Q: What does r2SCAN meta-GGA give for the (10-14) face of V2Cr2C3 [R-3m]?
A: The γ_surf is 2.1 J m⁻².

Q: What does r2SCAN meta-GGA give for the (101) surface of ClF5 [I4]?
A: The γ_surf is 0.0 J m⁻².